## interstitial S at the 52.2° Σ75 asymmetric GB in bcc Mo with (3 -4 0)/(2 -11 10) planes, 93 sites prescreened with a machine-learned potential, this one at rank 3 from the most stable, 0.67 solute atoms per square nanometre
PBEsol results
remark: not checked against measurements
segregation energy E<sub>seg</sub>, referenced to the lowest-energy site in bulk Mo (negative means segregation is favorable): -2.65 eV